Calculated properties

Within HSE06-D3(BJ), the band of the C-H stretch of CH3 bonded to N (the 5th highest in wavenumber of 6 such; one mode per cell) at the reacting site after the step Hf(NMe2)4 → Hf(NMe2)3* + NMe2* on bare AlN(101̄0) surface with no adsorbates (0.9 nm² cell) (remark: the product may have lower forms) is found to have a mean bond length ⟨r⟩ of the stretching bonds of 1.104 Å.
wurtzite Al0.75Sc0.25N with Hf on 6.25% of the cation sites and compensating vacancies on 2.08% of the cation sites ((0001) film at -3% biaxial strain, one quasi-random Al32Sc12Hf3N48 cell, uniform polarization reversal through the layered hexagonal structure) was studied in r2SCAN+rVV10 (remark: not checked against measurements), where its energy barrier for polarization reversal equals 390.6 meV per formula unit, its relative energy of the reversed state (initial state = 0, dopants not redistributed) equals 10.7 meV per formula unit and its switched charge density along c divided by two (P_s) equals 119.8 μC cm⁻².
Within rev-vdW-DF2, Ru_Ti defect at a depth of 1.0 Å in Si-terminated C49-TiSi₂(021) (axes a < c < b) (remark: this method missed its lab check on pure metals; the real surface would probably be partly covered by its own adatoms) is found to have a substitution energy of Ru for Ti relative to bulk Ru and bulk Ti of 0.51 eV and a ΔE_seg (this site minus the equivalent site at 4.5 Å depth) of -1.28 eV.
Within harmonic transition-state theory on rev-vdW-DF2, the dissociation of adsorbed C₂H₆ into adsorbed C₂H₅ and H on Mo/Si-terminated tetragonal MoSi₂(110) (remark: this method missed its lab check on barriers) is found to have a log10(k_f/s⁻¹) at 200 °C of 3.5, a log10(k_f/s⁻¹) at 300 °C of 5.0, a log10(k_f/s⁻¹) at 400 °C of 6.1, a log10 k_b (s⁻¹ per site, unit coverages) at 300 °C of 8.8 and a log10 of the fraction of gas-phase collisions with the surface that lead to reaction at 300 °C of -6.7.
Within rev-vdW-DF2, the band of the O-H stretch of weakly hydrogen-bonded OH bonded to Si (the lower in wavenumber of 2 such; one mode per cell) at the reacting site after the step O-SiMe3* + [AlMe2(OiPr)]2 → O-Al2Me3(OiPr)2* + SiMe4 (earlier: SiMe3(NMe2) binds at O-H and loses NMe2 as HNMe2) on OH-terminated α-cristobalite SiO₂(101) with 4.9 single Si-OH groups per nm² (1.6 nm² cell) (remark: such values missed their lab check in r2SCAN+rVV10; the product may have lower forms) is found to have a harmonic frequency of 3591 cm-1.
Within HSE06-D3(BJ)//r2SCAN+rVV10, the reaction N2H4(g) → N2H3* + H* (dissociative adsorption; N2H3 goes to the In atom and H to the N atom) at two bonded surface atoms (bare In and bare N) on unpassivated clean InN(112̄0) surface (1.40 nm² cell) (remark: not checked against measurements) is found to have an adsorption energy before reaction (negative if bound) of -1.99 eV, a ΔE_rxn from the separated reactants to the product of -1.27 eV and a reaction energy ΔE, separated reactants → product, at the most favorable site found of -2.13 eV.
Within r2SCAN+rVV10, the reaction O-AlMe(OiPr)* + OH → O-Al(OH)(OiPr)* + Me (ligand's substitution by a radical; following O-H* + AlMe2(OiPr) → O-AlMe(OiPr)* + CH4; the grafted Al is bonded to one O and one OH of the surface) on α-phase Al₂O₃(0001) surface after hydroxylation, with an areal density of bridging OH of 15.3 nm⁻² (1.37 nm² cell) (remark: not checked against measurements; no saddle was found) is found to have an E_a (relative to the path's starting point) of 0.00 eV and an overall energy barrier including desorption (largest rise from any state to a later one) of 0.28 eV.
An O atom (neighbours Zn at 2.00 Å (which has 4 O), In at 2.07 Å (4 O), In at 2.28 Å (6 O), In at 2.37 Å (5 O); 3.18 Å from the defect) at an O vacancy with one H 2.9 Å away (charge 0; as H on metal; the missing O was bonded to 3 In; the metals nearest to the vacant site are In at 2.1 Å, In at 2.5 Å, In at 2.6 Å, Ga at 2.7 Å and Ga at 3.1 Å) in amorphous 2:1:3 indium-gallium-zinc oxide was studied in DFT (r2SCAN) (remark: not checked against measurements; a learned potential made the glass; the structure isn't a minimum in HSE06; it may ionize in a larger cell; this form is never the stable one in HSE06), where its isotropic ¹⁷O hyperfine constant a_iso equals -72.6 MHz, its ¹⁷O hyperfine tensor eigenvalue closest to zero equals -64.2 MHz, its ¹⁷O hyperfine coupling A_yy (intermediate-magnitude principal value) equals -64.4 MHz and its ¹⁷O hyperfine coupling A_zz (largest-magnitude principal value) equals -89.3 MHz.
Within r2SCAN on PBEsol geometries, randomly placed Re atoms on Cu sites in Cu (Fm-3m) (2.9 per 100 lattice sites) is found to have an approx. Cu share of PDOS(E_F) of 84 % and an approx. Re share of PDOS(E_F) of 16 %.
An In atom (bonded to 5 O; 2.68 Å from the defect) at interstitial H (charge +1; as a hydroxyl; nearest metals Zn at 2.2 Å, Zn at 2.5 Å, In at 2.7 Å, In at 2.8 Å and Zn at 2.8 Å) in amorphous indium zinc oxide with an atomic In:Zn ratio of 1:3 was studied in DFT (r2SCAN) (remark: such values missed their lab check, which had only other elements; a learned potential made the glass), where its ¹¹⁵In C_Q equals -228 MHz and its asymmetry parameter η of the electric field gradient tensor equals 0.57.
Within LAK on r2SCAN geometries, an In atom (bonded to 5 O; 3.70 Å from the defect) at an O vacancy holding one H (charge +1; as H on metal; the missing O was bonded to 1 In and 2 Ga; nearest metals Ga at 1.7 Å, In at 2.1 Å, Ga at 2.3 Å, Ga at 3.2 Å and Ga at 3.4 Å) in amorphous indium gallium oxide with an atomic In:Ga ratio of 1:5 (remark: such values missed their lab check, which had only other elements; a learned potential made the glass) is found to have a ¹¹⁵In C_Q of 315 MHz.
Within rev-vdW-DF2, gaseous Fe(C14H15)(C5Me5) (C14H15 has SMILES Cc1c2c(c(C)[c-]3cccc13)CCC2) (from the crystal with space group P-1, 2 formula units per primitive cell) is found to have a permanent dipole moment of 0.84 D, a lowest normal-mode frequency (harmonic) of 13 cm-1 and an average Fe–C bond length of 2.044 Å.